Computed values

* amorphous InGaZnO4 of low density (5.24 g/cm³), Ga atom (bonded to 4 O; 3.38 Å from the defect) at interstitial H (charge +1; as a hydroxyl; nearest metals In at 2.8 Å, Zn at 2.9 Å, In at 3.0 Å, Zn at 3.0 Å and In at 3.1 Å): DFT (r2SCAN) (remark: such values missed their lab check; a learned potential made the glass; includes a lasting rearrangement of the glass) quadrupole coupling C_Q of ⁷¹Ga 17.5 MHz, field-gradient asymmetry η 0.43